Q: What does r2SCAN+D3(BJ) give for ZrBr₂Cl (Amm2)?
A: The calculated E_gap is 0.42 eV.

Q: What does PBEsol+DMFT give for SrCo2GeP (Fmm2) (Fmm2 order)?
A: The calculated E_gap is 0.00 eV.